- 4H-SiC (P63mc), Cr-for-C substitution (Cr(C)), 4H lattice with 1·10²⁰ cm⁻³ off-site Cr_C(k) centers, similar to vacancy-interstitial complexes, +1 charge state, 3 unpaired electrons each, ignoring phonon scattering by electrons and holes, average over x, y and z: r2SCAN + T-matrix and Boltzmann transport (remark: this method missed its lab check on dopants that give free carriers; the defect's scattering is probably a little low; leaves out scattering by the defect's spin or reorientation) phonon thermal conductivity at 300 K with mean free paths limited to 20 nm by boundary scattering 21.4 W/mK, phonon thermal conductivity at 300 K with mean free paths limited to 100 nm by boundary scattering 39.8 W/mK, phonon thermal conductivity at 300 K with mean free paths limited to 1000 nm by boundary scattering 66.1 W/mK